Simulation summary

formula & space group & functional & result \\
\hline
RbAgZrBr$_6$ & P$\bar{3}$1c & r2SCAN+rVV10 & electrons per atom (filled shells, Rb 4p) 6.0; band centre from the valence band top (filled shells, Rb 4p) -9.83 eV; electrons per atom (filled shells, Ag 4d) 9.9; band centre from the valence band top (filled shells, Ag 4d) -1.79 eV; electrons per atom (filled shells, Zr 4d) 2.4; electrons per atom (filled shells, Br 4p) 5.4 \\
minyulite (KAl$_2$(PO$_4$)$_2$F·4H$_2$O) & - & r2SCAN+rVV10 & electrons per atom (filled shells, P 3p) 1.1; band centre from the valence band top (filled shells, P 3p) -4.78 eV; electrons per atom (filled shells, O 2p) 5.1; band centre from the valence band top (filled shells, O 2p) -3.10 eV; electrons per atom (filled shells, F 2p) 5.7; band centre from the valence band top (filled shells, F 2p) -4.21 eV \\